Relaxed structures from a DFT study of the aqueous cleavage of the Ge-O bond of Ge(OH)3-OGe(OH)3 (a cluster model of GeO2) by water; 2 further explicit waters

They can include metastable forms and fragments. Learned potentials proposed many of the starting structures.

The reactants' complex (2 Ge, 12 H and 10 O atoms, singlet), relaxed in B3LYP-D4 in a continuum of water:
24
pbc="F F F"
O 0.781 -2.593 -0.559
Ge 1.542 -1.002 -0.429
O 1.636 -0.4 1.239
O 3.236 -1.1 -0.92
O 0.712 0.171 -1.48
Ge -0.853 1.008 -1.356
O -0.991 1.787 0.237
O -2.225 -0.067 -1.608
O -0.972 2.145 -2.71
O -1.812 -2.108 0.174
O -0.985 -0.318 2.056
O 1.444 2.412 1.216
H -0.182 -2.54 -0.327
H 0.744 -0.433 1.672
H 3.349 -1.396 -1.838
H -0.109 2.13 0.554
H -2.18 -0.852 -1.006
H -0.329 2.87 -2.648
H -2.465 -2.781 0.418
H -1.639 -1.573 0.986
H -1.151 0.512 1.55
H -1.306 -0.161 2.957
H 2.05 2.824 0.582
H 1.705 1.464 1.241

The products' complex (2 Ge, 12 H and 10 O atoms, singlet), relaxed in B3LYP-D4 in a continuum of water:
24
pbc="F F F"
O -2.343 0.382 0.752
Ge -1.894 0.464 -0.954
O -3.438 0.213 -1.797
O -1.258 2.031 -1.472
O -0.668 -0.759 -1.384
Ge 2.21 1.093 0.086
O 1.114 2.485 -0.197
O 1.931 -0.007 -1.264
O 2.018 0.41 1.699
O -0.542 -2.927 0.28
O 3.913 1.59 0.087
O -0.333 -0.882 2.092
H -1.63 -0.03 1.305
H -3.371 0.364 -2.754
H -0.397 2.23 -1.024
H 1.041 3.077 0.571
H 0.975 -0.272 -1.338
H 1.152 -0.059 1.831
H -0.357 -1.716 1.565
H -1.312 -3.514 0.352
H 4.167 2.055 -0.727
H 0.211 -3.514 0.101
H -0.483 -1.141 3.014
H -0.702 -1.575 -0.824

An intermediate (2 Ge, 12 H and 10 O atoms, singlet), relaxed in B3LYP-D4 in a continuum of water:
24
pbc="F F F"
O -2.244 -1.154 0.944
Ge -0.674 -1.956 0.783
O -0.976 -3.6 0.19
O 0.177 -2.162 2.325
O 0.357 -1.067 -0.356
Ge 1.543 0.24 -0.057
O 2.033 -0.33 1.629
O 0.972 0.948 -1.981
O 3.128 0.079 -0.874
O -1.644 1.236 -2.054
O -1.826 1.529 0.683
O 0.933 1.843 0.504
H -2.146 -0.168 0.907
H -1.684 -3.632 -0.474
H 0.934 -1.521 2.312
H 2.325 0.402 2.194
H 1.267 0.367 -2.701
H 3.774 -0.287 -0.248
H -2.094 0.413 -2.302
H -0.032 1.025 -2.065
H -1.848 1.362 -1.096
H -2.309 2.216 1.167
H 0.901 2.489 -0.22
H -0.867 1.729 0.79

An intermediate (2 Ge, 12 H and 10 O atoms, singlet), relaxed in B3LYP-D4 in a continuum of water:
24
pbc="F F F"
O -1.889 -1.372 0.973
Ge -2.022 0.285 0.338
O -3.55 1.001 0.899
O -2.197 0.292 -1.456
O -0.629 1.258 0.684
Ge 1.209 0.875 0.965
O 1.214 2.059 2.33
O 3.029 0.614 1.286
O 0.817 -0.917 1.17
O 1.491 1.419 -0.779
O 0.819 -2.191 -1.275
O 0.201 -0.009 -2.44
H -0.935 -1.506 1.177
H -3.657 0.927 1.862
H -2.905 -0.284 -1.789
H 0.316 2.411 2.434
H 3.39 -0.066 0.699
H 1.541 -1.367 1.635
H 2.441 1.425 -0.979
H 0.806 -1.817 -0.358
H 0.44 -0.944 -2.07
H 0.106 -2.849 -1.296
H -0.769 0.122 -2.185
H 0.735 0.634 -1.824

An intermediate (2 Ge, 12 H and 10 O atoms, singlet), relaxed in B3LYP-D4 in a continuum of water:
24
pbc="F F F"
O -0.464 -1.65 -2.289
Ge -1.167 -0.12 -1.767
O -1.38 0.921 -3.186
O -2.755 -0.271 -1.02
O -0.106 0.67 -0.535
Ge -0.339 0.791 1.641
O 0.206 -0.922 1.561
O 0.823 2.14 1.495
O -2.054 1.111 1.18
O -0.485 0.815 3.458
O 2.396 0.218 -1.181
O 1.438 -2.241 -0.451
H 0.216 -1.977 -1.642
H -0.631 0.867 -3.802
H -2.72 0.195 -0.147
H 0.293 -1.282 2.46
H 0.935 2.435 0.578
H -2.608 1.131 1.978
H -0.595 1.717 3.798
H 3.028 0.601 -0.553
H 2.34 -0.737 -0.947
H 0.872 0.567 -0.778
H 1.746 -3.127 -0.206
H 1.012 -1.852 0.354
